| crystal | symmetry | system | method | remark | result |
|---|---|---|---|---|---|
| hexagonal CaRh₃SiGe | No. 187 | - | DFT (PBEsol) | - | ρλ along the c-axis 6.469 10⁻¹⁶ Ω m²; Hill-averaged Poisson ratio 0.275; longitudinal acoustic velocity (polycrystalline average) 6.008 km s⁻¹; transverse sound velocity vt of the polycrystalline aggregate 3.347 km s⁻¹; θD^el 437.4 K |
| rhombohedral Ti₄WV₃C₄ | No. 160 | - | PET-OMAD-S (machine-learned potential) | doubtful: the cell is unstable against strain in DFT | bulk modulus K 173 GPa |
| tetragonal Hg₂SnSiP₄ | No. 82 | - | PET-OMat-S (machine-learned potential) | - | single-crystal elastic constant C44 43.77 GPa; Hill-averaged Poisson ratio 0.284; longitudinal acoustic velocity (polycrystalline average) 4.226 km s⁻¹; transverse sound velocity vt of the polycrystalline aggregate 2.322 km s⁻¹; θD^el 267.2 K |
| orthorhombic RuAgCu₂ | No. 25 | - | DFT (PBEsol) | without LO-TO splitting | highest-frequency Γ mode without LO–TO splitting 232 cm-1 |
| AuVO3 | Cm | - | LDA+U | - | me* 1.16 m_e |
| trigonal HfSSe | No. 156 | - | r²SCAN+D3(BJ) | - | frequency of the lowest Γ-point optical mode (negative values denote imaginary frequencies) 18.22 cm-1 |
| orthorhombic Al₃BP₄ | No. 25 | - | GFN1-xTB (tight binding) | - | V/N 19 A^3/atom |
| tetragonal CaAuSi₃ | No. 107 | - | PET-MAD-S 1.6 (machine-learned potential) | - | G_Hill 30.91 GPa; Young's modulus (Voigt–Reuss–Hill average) 83.23 GPa; single-crystal elastic constant C11 117.3 GPa; single-crystal elastic constant C12 79.43 GPa; single-crystal elastic constant C13 65.28 GPa; single-crystal elastic constant C33 159.5 GPa |
| K3GeSe3 | C2/m | -2.4% biaxial strain in the (010) plane | DFT (PBEsol) | without LO-TO splitting | highest-frequency Γ mode without LO–TO splitting 297 cm-1 |
| tetragonal AuGaSe₂ | No. 84 | -1% biaxial strain in the (110) plane | PET-OMat-S (machine-learned potential) | without LO-TO splitting | highest-frequency Γ mode without LO–TO splitting 271 cm-1 |
| trigonal HfMn₂O₆ | No. 162 | - | DD-RSH-CAM | not the ground state | calculated band gap Eg 4.0 eV |
| rhombohedral Pb₇Si | No. 160 | - | DFT (PBEsol) | - | bulk modulus K 33 GPa |